Compound; Space group; Method; Remark; Magnetic moment [μB per atom]
Ni5Cu3; R-3m; r2SCAN; the magnetic order is undecided; 0.43
hexagonal MgZr5Al3; P63/mcm; r2SCAN; -; 0.00
hexagonal CoAl3; P63/mmc; r2SCAN; -; 0.00
tetragonal Sr3Ti3O8; P4/mmm; r2SCAN; the magnetic order is undecided; 0.00
SiO; P4/nmm; r2SCAN+rVV10; -; 0.00
tetragonal Li2Tl2SnTe4; P42/mcm; r2SCAN+rVV10; -; 0.00
monoclinic TlGe3SbTe5; Cm; r2SCAN+rVV10; -; 0.00
TbCoSi; Pnma; r2SCAN; 4f moments left out; 0.00
bct Sn; I4/mmm; r2SCAN; -; 0.00
orthorhombic Y2Ta3Ge4; Pnma; r2SCAN; -; 0.00
rhombohedral Sm3BiO6; R-3; r2SCAN+rVV10; 4f moments left out; 0.00
monoclinic AlHF2; C2/c; r2SCAN+rVV10; -; 0.00